First-principles data

[optB88-vdW//rev-vdW-DF2] adsorbed H2 + adsorbed O → adsorbed OH + adsorbed H over Ru(0001) (remark: the same calculation in rev-vdW-DF2 missed its lab check): activation barrier with respect to the separately adsorbed reactants = 1.12 eV
[r2SCAN+rVV10//rev-vdW-DF2] reaction Mo(Cp)* + O* → Mo(cyclo[CCHCHCHCH])* + OH* on Mo(111) (remark: the same calculation in rev-vdW-DF2 missed its lab check): activation barrier with respect to the separately adsorbed reactants = 1.45 eV